DFT results

Q: What does DFT (r2SCAN) give for an a-SiO2/largely crystalline HfO2 stack with a dipole layer of 75% Pm/25% Lu oxide (remark: a learned potential made the glass)?
A: The threshold voltage shift ΔV_th is -0.465 V, the extra thickness is 2.615 Å and the ΔE per cation vs. crystalline oxide is -0.171 eV.

Q: What does DFT (r2SCAN) give for a-SiO2/largely crystalline HfO2 with a mixed AgO_x–LuO_x layer (50% Ag, 50% Lu, dose 10.9×10¹⁴ cations/cm²) (remark: a learned potential made the glass; this method failed its lab check)?
A: The threshold voltage shift ΔV_th is -1.001 V, the extra thickness is 3.247 Å and the ΔE per cation vs. crystalline oxide is 0.097 eV.

Q: What does DFT (r2SCAN) give for an a-SiO2/largely crystalline HfO2 stack with a dipole layer of 75% Sn/25% Lu oxide (remark: a learned potential made the glass)?
A: The threshold voltage shift ΔV_th is -0.090 V, the extra thickness is 2.695 Å and the ΔE per cation vs. crystalline oxide is 0.628 eV.

Task: estimate the DFT (r2SCAN) result for an a-SiO2/largely crystalline HfO2 stack with a dipole layer of 75% Ga/25% Tl oxide (remark: a learned potential made the glass).
Answer: threshold voltage shift ΔV_th -0.435 V, extra thickness 2.247 Å and ΔE per cation vs. crystalline oxide -0.034 eV

Task: estimate the DFT (r2SCAN) result for an a-SiO2/largely crystalline HfO2 stack with a dipole layer of 75% Lu/25% La oxide (remark: a learned potential made the glass).
Answer: threshold voltage shift ΔV_th -0.294 V, extra thickness 2.599 Å and ΔE per cation vs. crystalline oxide -0.017 eV

Task: estimate the DFT (r2SCAN) result for amorphous SiO2/largely crystalline HfO2 with an oxide layer of 75% Ti and 25% Dy (remark: a learned potential made the glass).
Answer: threshold voltage shift ΔV_th -0.011 V, extra thickness 2.475 Å and ΔE per cation vs. crystalline oxide 0.060 eV

Q: What does DFT (r2SCAN) give for an a-SiO2/largely crystalline HfO2 stack with a dipole layer of 75% Zr/25% Ti oxide (remark: a learned potential made the glass)?
A: The threshold voltage shift ΔV_th is -0.047 V, the extra thickness is 2.596 Å and the ΔE per cation vs. crystalline oxide is 0.326 eV.

Q: What does DFT (r2SCAN) give for an a-SiO2/largely crystalline HfO2 stack with a dipole layer of 50% Lu/50% Nd oxide (remark: a learned potential made the glass)?
A: The threshold voltage shift ΔV_th is -0.295 V, the extra thickness is 2.562 Å and the ΔE per cation vs. crystalline oxide is -0.169 eV.

Task: estimate the DFT (r2SCAN) result for an a-SiO2/largely crystalline HfO2 stack with a dipole layer of 75% Ti/25% Pm oxide (remark: a learned potential made the glass).
Answer: threshold voltage shift ΔV_th -0.133 V, extra thickness 2.493 Å and ΔE per cation vs. crystalline oxide -0.045 eV

Q: What does DFT (r2SCAN) give for amorphous SiO2/largely crystalline HfO2 with an oxide layer of 50% Al and 50% Hg (remark: a learned potential made the glass)?
A: The threshold voltage shift ΔV_th is -0.323 V, the extra thickness is 2.265 Å and the ΔE per cation vs. crystalline oxide is 0.178 eV.

Task: estimate the DFT (r2SCAN) result for an a-SiO2/largely crystalline HfO2 stack with a dipole layer of 50% Dy/50% Ge oxide (remark: a learned potential made the glass).
Answer: threshold voltage shift ΔV_th -0.188 V, extra thickness 2.625 Å and ΔE per cation vs. crystalline oxide 0.099 eV

Task: estimate the DFT (r2SCAN) result for an a-SiO2/largely crystalline HfO2 stack with a dipole layer of 75% Pa/25% Ga oxide (remark: a learned potential made the glass).
Answer: threshold voltage shift ΔV_th -0.136 V, extra thickness 3.018 Å and ΔE per cation vs. crystalline oxide 0.242 eV